Computed values

diamond-cubic germanium, substitutional gold, at the measured lattice, charge +1, atom: Ge with 1 Au at 2.41 Å and 3 Ge at 2.44 Å, 2.4 Å from the defect by r2SCAN (remark: the ground state's spin is unsure) → ground-state q_Bader(Ge) 0.08 e, Ge Bader charge variation ΔQ with respect to the perfect lattice 0.08 e